DFT results

Within r2SCAN+D4, Ta2PtSe7 in C2/m is found to have a N(EF) of 0.104 per eV per atom.